First-principles data

compound  space group  case  method  remark  computed band gap E$_g$ in the photovoltaic cell [eV]  lab value
LiNbO2  P63/mmc  light: 638, lifetime: 1, gap: G0W0, bands: semilocal  G₀W₀@r²SCAN, with r²SCAN's spin-orbit correction  -  2.41  -
Er1 In1 O3  P6$_3$cm  -  HSE06, without spin-orbit coupling  4f levels left out  3.51  -
half-Heusler TiPdSn  F$\bar{4}$3m  -  HSE06, with r²SCAN's spin-orbit correction  -  0.71  -
P2 Pb1 S6  R3  light: sun, lifetime: 1, gap: G0W0, bands: semilocal  G₀W₀@r²SCAN, with r²SCAN's spin-orbit correction  -  1.06  -
Bi2 Cd1 O5  Pbca  light: 638, lifetime: 1, gap: HSE06, bands: semilocal, shift: -0.17  HSE06, with r²SCAN's spin-orbit correction and a shift set by hand  with an input set by hand  1.28  -
Ge1 O1 Sr3  Pnma  -  HSE06, with r²SCAN's spin-orbit correction  -  0.69  -
Se3 Sr1 Zr1  Pnma  -  HSE06, with r²SCAN's spin-orbit correction  -  0.57  -
Al1 Sb1 Te1 Zn1  Pmn2$_1$  light: 520, lifetime: 1, gap: HSE06, bands: semilocal  HSE06, with r²SCAN's spin-orbit correction  -  1.98  -
Al2 Ge1 Te1  I$\bar{4}$2d  -  HSE06, with r²SCAN's spin-orbit correction  -  1.48  -
K2 Si1 Te4 Zn1  I$\bar{4}$2m  -  HSE06, with r²SCAN's spin-orbit correction  -  1.53  -
rock salt GaN  Fm$\bar{3}$m  -  HSE06, with r²SCAN's spin-orbit correction  -  1.90  GaN (2H, P63mc): band gap 3.4 eV
Cu1 Ga3 P2 Se2  P$\bar{4}$m2  -  HSE06, with r²SCAN's spin-orbit correction  -  1.61  -
Ba1 F1 Mg1 P1  P4/nmm  -  HSE06, with r²SCAN's spin-orbit correction  -  2.44  -
Rb2SiS3  C2/m  -  HSE06, with r²SCAN's spin-orbit correction  -  3.91  -
Ge3 Li1 Sb1 Te5  R3m  -  HSE06, with r²SCAN's spin-orbit correction  -  0.47  -
As1 Br1 S5  P1  -  HSE06, with r²SCAN's spin-orbit correction  -  2.88  -